DFT results

[PET-OMAD-S (machine-learned potential)] Sr2Cu (I4/mmm), (100) surface, 9.5 Å film: E_surf = 0.56 J m⁻²
[AM05] (110)-oriented tetragonal La4PdAg3 surface (P4/mmm), 10.6 Å film (remark: doubtful: it includes the strain energy of another functional's geometry): E_surf = 0.90 J m⁻²
[HSE06 hybrid DFT] (10-10)-oriented trigonal CoPd surface (P-3m1), 9.1 Å film (remark: doubtful: it includes the strain energy of another functional's geometry): E_surf = 1.51 J m⁻²
[PET-OMat-S (machine-learned potential)] (010)-oriented monoclinic CdZn2S3 surface (Cc), 5.9 Å film: E_surf = 0.42 J m⁻²
[r2SCAN meta-GGA] D019 Ti3Sn (P63/mmc), (10-10) surface, 5.1 Å film: E_surf = 1.64 J m⁻²
[HISS] (110)-oriented monoclinic K3BP2 surface (C2/c), 18.5 Å film (remark: doubtful: it includes the strain energy of another functional's geometry): E_surf = 0.25 J m⁻²
[r²SCAN+SOC] ScAuCuGa (F-43m), (110) surface, 4.5 Å film (remark: doubtful: it includes the strain energy of another functional's geometry): E_surf = 1.24 J m⁻²
[DFT (PBEsol)] (010)-oriented monoclinic HfTi2CrC4 surface (C2/m), 4.6 Å film: E_surf = 3.41 J m⁻²
[PET-OMAD-S (machine-learned potential)] brookite (titanium dioxide), (010) surface plane, 13.8 Å film: E_surf = 1.01 J m⁻² [observed: TiO2 (brookite, Pbca): mean surface energy 1 J/m² (calorimetry)]
[CHGNet 0.3.0 (machine-learned potential)] (101)-oriented tetragonal EuFe2P2 surface (I4/mmm), 7.1 Å film: E_surf = 0.83 J m⁻²
[HSE06 hybrid DFT] (001)-oriented monoclinic Y3Ge2Si2 surface (C2/m), 20.0 Å film (remark: doubtful: it includes the strain energy of another functional's geometry): E_surf = 1.03 J m⁻²
[N12] (100)-oriented tetragonal BaMgAg surface (I4/mmm), 7.1 Å film: E_surf = 0.55 J m⁻²
[r2SCAN meta-GGA] (11-20)-oriented rhombohedral MgBiO3 surface (R-3), 8.4 Å film: E_surf = 0.90 J m⁻²
[r2SCAN meta-GGA] (100)-oriented tetragonal HfTiCu3 surface (P4/nmm), 4.8 Å film: E_surf = 2.24 J m⁻²
[SevenNet-0 (machine-learned potential)] (100)-oriented tetragonal Y5SnSe4 surface (I4/m), 18.3 Å film: E_surf = 0.65 J m⁻²
[r²SCAN+SOC] (010)-oriented monoclinic ordered In0.5Ga0.5S surface (C2/c), 11.9 Å film: E_surf = 0.28 J m⁻²